Computed values

With LDA, we obtain for a film with its surfaces parallel to the (110) planes of Ag2CuMg (approximately 11 Å thick) a density of states within about 0.2 eV of the Fermi level of 0.320 states/eV per atom.

With GGA-PBEsol, we obtain for Ni5Sc4Zr [P4/mmm] a density of states within about 0.2 eV of the Fermi level of 0.807 states/eV per atom, a shear modulus (Hill average) of 47.88 GPa, a Young's modulus (Hill average) of 126.6 GPa, an elastic constant C11 of 171.4 GPa, an elastic constant C12 of 90.96 GPa and an elastic constant C13 of 88.15 GPa.

Calculations on an Au2NiZn(110) slab [P4mm] (slab thickness = 8.1 Å) with r²SCAN yield a density of states within about 0.2 eV of the Fermi level of 0.460 states/eV per atom.

Calculations on an Al4Cr2Zr(101) slab [I4/mmm] (slab thickness = 11.8 Å) with r²SCAN yield a density of states within about 0.2 eV of the Fermi level of 0.587 states/eV per atom.